- NbMo (Pm$\bar{3}$m, no. 221): PBE (remark: without LO-TO splitting) highest Γ-point phonon frequency 247 cm-1
- ordered W$_{0.5}$Mo$_{0.5}$Si$_2$ (C2/m, no. 12), ε$_{biax}$ = +2.25% in the (001) plane: LDA DOS near E$_F$ (about ±0.2 eV) 0.127 states/eV per atom
- WHfO$_4$ (Pmn2$_1$, no. 31): PBE average volume per atom 12.2 Å³/atom
- cubic VFeSb, using the NbFeSb cell parameters: PBE+U (remark: doubtful) lowest optical phonon frequency at Γ (imaginary shown as negative) 162.8 cm-1
- Mn3Ag2Cu5 (P4/mmm), -0.8% biaxial strain in the (001) plane: PBEsol magnetic moment per atom 1.09 μB per atom
- magnesium zirconate (MgZrO$_3$) (R3c, no. 161): PBE (remark: doubtful) mean nearest-neighbour distance 2.051 Å, length of lattice vector c 14.37 Å, mean bond length between the Zr site and its 6 nearest neighbours 2.129 Å
- cubic BaTiO3 (Pm-3m), +1.8% shear strain between [110] and [001]: rigid-ion Morse (force field) elastic strain energy 1.692 meV per atom, shearing stress (τ) 2.349 GPa
- GaBP$_2$ (P3m1, no. 156), ε$_{biax}$ = +0.8% in the (0001) plane: HSE06@PBE computed smallest valence-to-conduction band gap at the same k-point 1.760 eV
- NbV$_2$MoS$_6$ (R3, no. 146), +1.5% (0001) biaxial strain, out-of-plane dimension fixed: PBEsol DOS near E$_F$ (about ±0.2 eV) 0.657 states/eV per atom, spin polarisation in the vicinity of the Fermi level 19.97 %, maximum site-projected spin moment 0.760 μ_B, elastic strain energy 4.353 meV per atom, mean in-plane normal stress in the tension-positive convention 3.182 GPa
- ordered AlP$_{0.2}$As$_{0.4}$Sb$_{0.4}$ (Cm, no. 8), uniaxial [001] strain of -1.2%: PBE average volume per atom 25.2 Å³/atom
- Cu3In (Pm-3m): PBE average volume per atom 14.4 Å³/atom
- Mn$_2$CuAuIn$_8$ (P422, no. 89): MACE-MPA-0 (machine-learned potential) average volume per atom 21.4 Å³/atom